First-principles data

Compound; Space group; Method; Density [g/cm³]; Energy above competing phases [meV/atom]; Cohesive energy [eV/atom]; States at Fermi level [per eV per atom]
monoclinic WMo₃Re₄; No. 5; r²SCAN; 16.45; 52; 6.85; 0.93